Computed values

[DFT (r2SCAN)] IrO2 in P42/mnm, interstitial He, most stable site, He next to 6 O and 2 Ir: q_Bader(He) = -0.04 e, He Bader volume = 4.3 Å³